DFT (PBEsol) run on orthorhombic CuGe2MnSr (space group F222), I-4m2 site ordering finished: net moment = 0.65 μB per atom
DFT (PBEsol) run on tetragonal CrNi6Sn (space group P4/mmm), +1% uniaxial strain parallel to [001] finished: net moment = 0.23 μB per atom
r2SCAN meta-GGA run on hexagonal C2CuGaMn4 (space group P-6m2) finished: net moment = 1.29 μB per atom
DFT (PBEsol) run on rhombohedral Co3Ga4Pt (space group R3) finished: net moment = 0.14 μB per atom
HSE06 hybrid DFT run on trigonal Au2CoInPd (space group P3m1), +1% uniaxial strain parallel to [0001] finished: net moment = 0.00 μB per atom
r2SCAN meta-GGA run on trigonal Li2NiO2 (space group P-3m1), up-up-down spin configuration finished: net moment = 0.13 μB per atom
HSE06+D3(BJ) run on trigonal Mo3S7SeV (space group P3m1) finished: net moment = 0.08 μB per atom
DFT (PBEsol) run on trigonal Eu2GeN2O2 (space group P-3m1) finished: net moment = 1.71 μB per atom
r2SCAN meta-GGA run on CaBi3Fe3TiO12 (space group R3) finished: net moment = 0.75 μB per atom
HSE12 run on trigonal MnNiSb2 (space group P-3m1) (remark: not the ground state) finished: net moment = 1.28 μB per atom
HSE06 hybrid DFT run on ScMnGe (space group P4/nmm) finished: net moment = 1.24 μB per atom
r2SCAN meta-GGA run on tetragonal Fe2Mn4Ni3Pt (space group P4mm) (remark: doubtful: it relaxed to a cell whose proportions differ from the given one's by over 8%) finished: net moment = 2.34 μB per atom
DFT (PBEsol) run on Pd4PtNi5 (space group C2/m) finished: net moment = 0.53 μB per atom
vdW-DF2 run on monoclinic Co7Fe2Pt3 (space group Cm) finished: net moment = 1.51 μB per atom
HSE06 hybrid DFT run on infinite-layer YNiO2 (space group P4/mmm) (remark: doubtful) finished: net moment = 0.23 μB per atom
WC run on tetragonal BFe2 (space group I4/mcm) finished: net moment = 1.06 μB per atom [lab value: saturation moment per atom = 1.28 μB (Al2Cu type, bulk magnetic measurements)]
DFT (PBEsol) run on tetragonal CrIr6W (space group P4/mmm) finished: net moment = 0.23 μB per atom
MS-PBEl run on D019 Fe3Ga finished: net moment = 1.69 μB per atom
mBEEF run on tetragonal MnRu3Ti2 (space group P4/mmm) finished: net moment = 0.60 μB per atom
TM run on 2H delafossite CrCuO2, biaxial ε∥ = +0.75%, (0001) plane finished: net moment = 0.75 μB per atom
r2SCAN meta-GGA run on hexagonal Mo3Ni2O8 (space group P6_3mc), +1% uniaxial strain parallel to [0001] (remark: doubtful: a label or description may not fit the structure that was computed) finished: net moment = 0.31 μB per atom
HSE06 hybrid DFT run on orthorhombic MgO5V2 (space group Cmcm), under uniaxial strain of +2.4% in the [001] direction, other dimensions fixed finished: net moment = 0.25 μB per atom
HSE06 hybrid DFT run on tetragonal CoFe5Ni2Pd2 (space group P4/mmm), biaxial ε∥ = +1%, (001) plane (remark: doubtful: it relaxed to a cell whose proportions differ from the given one's by over 8%) finished: net moment = 2.13 μB per atom
DFT (PBEsol) run on trigonal Cl6K2Pu (space group P-3m1) finished: net moment = 0.44 μB per atom
DFT-LDA run on VO (space group P-62m) finished: net moment = 0.00 μB per atom
DFT (PBEsol) run on tetragonal Co5Fe3Mn2 (space group P4/mmm), P = 3 GPa finished: net moment = 0.74 μB per atom
BEEF-vdW run on tetragonal Cu2DySn2 (space group I4/mmm) finished: net moment = 0.91 μB per atom
WC run on tetragonal Ir3Mn (space group I4/mmm), parallel spin configuration finished: net moment = 0.52 μB per atom
M06-SX run on monoclinic MnPdS3Se (space group Cm), -0.8% uniaxial strain parallel to [010] finished: net moment = 0.50 μB per atom
DFT (PBEsol) run on zircon-type GdO4V, +0.5% uniaxial strain parallel to [110] finished: net moment = 1.17 μB per atom
DD-RSH-CAM run on trigonal MnO6SrW (space group P312) finished: net moment = 0.33 μB per atom
MS-PBEl run on CdI2-type Te2V, collinear AFM, moments changing sign from one (10-11) plane to the next finished: net moment = 0.00 μB per atom